Compound & Symmetry & Case & Theory & Remark & Result \\
\hline
Ru & Fm-3m & Si replacing Ru at the coherent twin interface with (111) twin plane & PBEsol on r²SCAN geometries & not checked against measurements; the reference site may not be converged & E_seg at the site nearest the fault plane, negative for binding 0.036 eV; segregation energy at the lowest-energy site near the fault (negative = bound) -0.032 eV \\
SiC & F-43m & Sn replacing Si at the coherent twin interface with (111) twin plane, rotational twin, defect charge q = 0 & PBEsol on r²SCAN geometries & not checked against measurements & E_seg at the site nearest the fault plane, negative for binding -0.040 eV \\